gallium(III) antimonide (F-43m), struck Sb lattice atom, 13.1 eV transferred to an atom coordinated to 4 Ga, single event, 144 atoms per cell, 0 K, initial momentum along [0.75 0.4 1], 54° off the direction to a bonded atom, Sb lying 4.1 Å downrange at a lateral offset of 1.4 Å by r2SCAN molecular dynamics -> excess potential energy over the defect-free crystal at t = 859.19 fs 6.09 eV, excess potential energy over the defect-free crystal at t = 1294.19 fs 5.40 eV
aluminium antimonide (F-43m), struck Al lattice atom, PKA bonded to 4 Sb, 144-atom supercell, T = 0 K, recoil about 3° off [-1-1-1] and 68° from the direction to a bonded neighbor, impact parameter 2.3 Å with the Sb atom 4.6 Å ahead, single trajectory at a PKA energy of 24.8 eV by r2SCAN molecular dynamics -> excess potential energy over the defect-free crystal at t = 35.62 fs 6.47 eV, excess potential energy over the defect-free crystal at t = 54.31 fs 17.38 eV, excess potential energy over the defect-free crystal at t = 80.8 fs 9.42 eV, excess potential energy over the defect-free crystal at t = 120.89 fs 9.30 eV, excess potential energy over the defect-free crystal at t = 179.8 fs 11.52 eV, excess potential energy over the defect-free crystal at t = 271 fs 16.77 eV